Computed values

gas-phase dissociative electron attachment e⁻ + AsH2(OSiMe3) → AsH(OSiMe3) + H⁻ by r²SCAN-D4//ωB97X-D3(BJ) (remark: not checked against measurements) -> E<sub>th</sub> (thermochemical, 0 K) 2.16 eV
N<sub>2</sub>H<sub>4</sub>(ads) → 2 NH<sub>2</sub>(ads) on Mo(110) with 3.6 preadsorbed Br atoms per nm², surface cell area 1.12 nm² by harmonic transition-state theory on rev-vdW-DF2 (remark: this method missed its lab check on clean surfaces' barriers; any barrier to entering the layer is left out) -> log10(reaction probability per collision from the gas) at 300 °C, site blocking by the layer ignored 0.0
NH<sub>2</sub>/NH-terminated β-Si<sub>3</sub>N<sub>4</sub>(0001) (6.0 NH<sub>2</sub> nm⁻², 6.0 NH nm⁻²), reaction N-H* + SiMe2(NMe2)2 → N-SiMe2(NMe2)* + HNMe2 (first ligand exchange), 1.50 nm² surface cell by ωB97M-V//r²SCAN+rVV10 with a CCSD(T) cluster correction (remark: r2SCAN+rVV10 missed its lab check on barriers) -> activation barrier relative to the adsorbed state 1.76 eV, apparent activation energy (TS relative to the separated reactants) 1.11 eV, reverse barrier height with respect to the products in their adsorbed state 1.92 eV, overall activation energy, largest rise from any state to a later one, with desorption included 1.76 eV
rhenium nitride (Re<sub>3</sub>N) (No. 187), r2SCAN-relaxed structure by HSE06 + Boltzmann transport with a constant relaxation time (remark: the same calculation in r2SCAN missed its lab check on Hall coefficients for a constant mean free path) -> normal Hall coefficient at 295 K (low field along a, negative for n-type conduction) -0.041 ×10⁻¹⁰ m³/C, low-field ordinary Hall coeff. (295 K, B ∥ c, n-type negative) -1.94 ×10⁻¹⁰ m³/C, directional mean of the ordinary Hall coefficient for ω<sub>cτ</sub> ≪ 1 at 295 K (R<sub>H</sub> < 0 for electrons) -0.675 ×10⁻¹⁰ m³/C
adsorbed H atom on the Al-terminated RuAl(100) surface precovered with 14.9 F atoms/nm², surface cell area 1.07 nm² by r²SCAN+rVV10//rev-vdW-DF2 (remark: the same calculation in rev-vdW-DF2 missed its lab check on clean surfaces; the surface itself rearranges) -> E<sub>f</sub> [reference species: H<sub>2</sub>(g)] -0.50 eV, ΔΔE_ads vs. clean surface (positive = weaker binding) -0.40 eV
methylated amorphous SiO2 (a model of SiOCH), with 2.8 Si-CH3 and 1.4 OH per nm², reaction [C4H12NSi]* + Ru(C6H6)(chd) → [C4H12NSi]Ru(C6H6)* + chd (Ru(C6H6)(chd) = (benzene)(1,3-cyclohexadiene)ruthenium) at a full inhibitor layer of bis(dimethylamino)dimethylsilane (bound by SiMe2(NMe2)2 + H* → SiC4H12N* + C2H7N; 0.7 per nm²), 1.45 nm² cell, gas at 10 Pa by transition-state theory on r²SCAN+rVV10 (remark: not checked against measurements; from a constrained structure, not a true saddle; one patch of a glass that a learned potential made; the products lie above the transition state; the slab may have a lower form; with estimated vibrations) -> log10(ν / s⁻¹) of the reaction out of the adsorbed state at 250 °C 11.5, log10 of the surface reaction rate constant relative to the adsorbed state, k in s⁻¹, T = 250 °C -11.4
asymmetric 48.9° grain boundary (1 -4 0)/(-10 -2 7) (Σ51) in fluorite CoSi2 by RPBE (remark: not checked against measurements) -> grain boundary energy 1.2 J m-2
180° domain wall on the (010) plane of Pca2_1 ZrO<sub>2</sub>, tetragonal mode not reversed, polar layers unshifted, strain ⊥ P: +3% along a, 0% along b by r2SCAN (remark: not checked against measurements) -> wall energy 234.3 mJ/m², E<sub>m</sub> of the whole wall for one step, with O retained in its cation tetrahedron 34.2 mJ/m², change in polarization across the wall, with oxygen staying in its cation tetrahedron 86.1 μC/cm²
NO on the Si-terminated IrSi(011) surface (axes b < a < c) by rev-vdW-DF2 (remark: this method missed its lab check) -> adsorption energy, with more negative values meaning stronger binding -1.60 eV, formation energy (gas-phase references: NH<sub>3</sub>, H<sub>2</sub>O, H<sub>2</sub>) 2.62 eV
(001)-oriented polar orthorhombic HfO<sub>2</sub> (space group Pca2_1) between short-circuited (111)-oriented gold electrodes, MFM stack with abrupt interfaces, single-domain FE of 8 cation layers, FCC gold strained to the FE lattice, P counted from nonpolar cubic fluorite by TASK on r²SCAN+rVV10 geometries (remark: the same calculation in r2SCAN+rVV10 missed its lab check; an electrode reconstructed; includes any change in the interface's bonding) -> change in electron Schottky barrier height on polarization reversal (P away from minus toward the electrode) -0.02 eV
the gas-phase ion-pair formation e⁻ + CoCl(NH2) → CoCl⁺ + NH2⁻ + e⁻ by B2GP-PLYP-D3(BJ)//ωB97X-D3(BJ) (remark: not checked against measurements; an electronic state is unsure) -> E<sub>th</sub> (thermochemical, 0 K) 11.36 eV
amorphous-phase InGaZnO<sub>4</sub>, H atom (neighbours In at 1.90 Å (which has 5 O), Zn at 2.12 Å (4 O), Ga at 2.14 Å (4 O); nearest O at 2.50 and 2.52 Å) at interstitial H (charge -1; as H on metal; nearest metals In at 1.9 Å, Zn at 2.1 Å, Ga at 2.1 Å, Zn at 2.3 Å and In at 3.1 Å) by r2SCAN (remark: such values missed their lab check, which had only other elements; a learned potential made the glass; usually not the lowest form at this charge) -> ²H quadrupole coupling C_Q (eQV_zz/h) 0.035 MHz, η<sub>Q</sub> 0.33
appearance of Cl⁺ from gaseous Zr(GeH<sub>3</sub>)Cl<sub>3</sub> under electron impact (co-products: Zr(GeH<sub>3</sub>)Cl<sub>2</sub> + 2 e⁻) by PBE0-D3(BJ)//ωB97X-D3(BJ) (remark: not checked against measurements) -> E<sub>th</sub> (thermochemical, 0 K) 18.05 eV
the aqueous cleavage of the Ge-H bond of Ge(SiH3)2F-H (a cluster model of SiGe) by HF2⁻, 3 further explicit waters, etchant at 1 mol/L, an alternative to the lowest path found, associative path by LC-ωPBE-D3(BJ)/SMD//B3LYP-D4 (remark: this method missed its lab check; rough, as a constrained structure stands in for a saddle; ωB97M-V's barriers for Ge and SiGe are far above those from measured etch rates) -> Δ‡G at 25 °C (greatest increase from the reactants or any preceding local minimum) 125.9 kJ mol⁻¹
ZB GaAs, Mg dopant on a Ga site (MgGa), ground-state configuration in each charge state by HSE06 -> variation in defect formation energy with Fermi level at the top of the valence band, charge state -1, isotropic volume change of -1.5% 48 meV, variation in defect formation energy with Fermi level at the top of the valence band, charge state -1, isotropic volume change of +1.5% -48 meV, strain-induced shift in formation energy under -2% in-plane biaxial strain on (001), q = -1, E<sub>F</sub> = E<sub>VBM</sub> -18 meV, strain-induced shift in formation energy under +2% in-plane biaxial strain on (001), q = -1, E<sub>F</sub> = E<sub>VBM</sub> -220 meV, ΔE^f (q = -1, E<sub>F</sub> = E<sub>v</sub>, σ ∥ [110], ε = -1%) -43 meV, ΔE^f (q = -1, E<sub>F</sub> = E<sub>v</sub>, σ ∥ [110], ε = +1%) -53 meV
Mg+Zr co-substituted rocksalt GaN (cation-site fractions: 8.33% Mg, 8.33% Zr), σ = 0, single SQS configuration, Ga<sub>40</sub>Mg<sub>4</sub>Zr<sub>4</sub>N<sub>48</sub> by r²SCAN+rVV10 -> mean Ga charge state from Bader partitioning, positive for electron loss 1.74 e, mean Zr charge state from Bader partitioning, positive for electron loss 2.39 e, mean Mg charge state from Bader partitioning, positive for electron loss 1.72 e, mean N charge state from Bader partitioning, positive for electron loss -1.79 e